Crystal; System; measured; Functional; Remark; Result
NiSi₂/Cd₂SeTe (001); -; -; r2SCAN with HSE06 band edges; "this method failed a lab check: a barrier's change between two contacts on one III–V crystal; this method failed a lab check: a barrier's change between two nitrides or other such compounds on Si or Ge"; "n-type Schottky barrier 0.31 eV; p-type Schottky barrier 0.79 eV"
hexagonal Sr (101̄1)/tetragonal Si₃Ge (210) [diamond structure (310)] interface; -; -; r2SCAN+rVV10; -; "shortest distance across the interface 2.92 angstrom; interface dipole -2.24 eV"
R-3m Bi(0001) on Pnma MoO3(100); -; -; r2SCAN+rVV10; -; "shortest distance across the interface 2.93 angstrom; interface dipole -2.59 eV"
rock-salt NdS (100)/trigonal HfTe₂ (0001) interface; -; -; r2SCAN+rVV10; -; "interfacial work of separation 0.82 J/m^2; shortest distance across the interface 3.24 angstrom; CPD -2.43 eV"
PtIn₂/AlN (0001); -; -; r2SCAN; -; interfacial energy γ 2.13 J/m^2
cubic CdS (110) deposited on cubic InP (110); -; the interface of InP with CdS: valence band offset 0.77 eV (InP's edge is the higher, (110) face, crystalline CdS on InP(110), photoemission); HSE06; -; valence-band edge of the film above that of the substrate -0.90 eV
SbI₃/MoTe₂ heterobilayer; -; -; r2SCAN+rVV10 with HSE06 band edges; -; conduction-band edge of the top layer above that of the bottom layer -0.307 eV
H as an interstitial at the interface of CoSi2(111) on Si(111), type B; 1.95×10¹⁴ per cm²; -; r2SCAN; "the contact is strongly strained; a lone dopant may differ; an idealized interface; this method failed its lab check"; "ΔE (interstitial in Si bulk minus main interface site) 1.22 eV; ΔE (interface interstitial minus main interface site) 0.00 eV; ΔE (interstitial in CoSi₂ interior minus main interface site) 0.37 eV"
In₀.₁₂₅Al₀.₄₃₇₅Ga₀.₄₃₇₅Sb/In₀.₄₃₇₅Ga₀.₅₆₂₅As₀.₇₅Sb₀.₂₅, pseudomorphic on GaSb(001); -; -; HSE06 with spin–orbit coupling; -; "conduction-band edge of the second layer above that of the first layer -1.125 eV; valence-band edge of the first layer above that of the second layer 0.149 eV; calculated E_g(first layer) 1.079 eV; calculated E_g(second layer) 0.103 eV"
Pt(001) on PbWO4(101) (scheelite structure); -; -; r2SCAN+rVV10; this method failed a lab check: a work of adhesion's change between two substrates; "interfacial work of separation 0.86 J/m^2; adhesion work (no more than twice the surface energy of the metal) 0.86 J/m^2; contact angle (CA) 131 degrees"
interface between Fe (110) and MoSi-ended Mo₃Si (001) (A15 structure); -; -; r2SCAN+rVV10; -; "interfacial work of separation 4.38 J/m^2; adhesion work (no more than twice the surface energy of the metal) 4.38 J/m^2; contact angle (CA) 57 degrees; interfacial distance 1.98 angstrom"
GaAs (100) channel with an a-SiO₂ dielectric; -; -; r2SCAN with HSE06 band edges; "a learned potential made the glass; not checked against measurements"; "valence-band edge of the semiconductor above that of the insulator 2.63 eV; internal photoemission barrier 3.94 eV"